Calculated properties

Within r2SCAN+SOC, Au replacing Zn in tetragonal In2 Ti1 Zn1 in P4/mmm (1 out of 8) is found to have a DOS near EF (about ±0.4 eV) of 0.359 states/eV per atom.
Within r²SCAN, monoclinic Co4 Mn2 Pd2 Pt1 in C2/m is found to have a DOS near EF (about ±0.4 eV) of 0.675 states/eV per atom, an electron spin polarization in an energy window around EF of -54.89 % and a largest atomic spin magnetic moment of 3.720 μB.
monoclinic tungsten diphosphide was studied in r2SCAN+SOC, where its DOS near EF (about ±0.4 eV) equals 0.298 states/eV per atom.
Within HSE, Cu replacing Co in tetragonal cobalt distannide in I4/mcm (1 out of 8) is found to have a DOS near EF (about ±0.4 eV) of 0.347 states/eV per atom.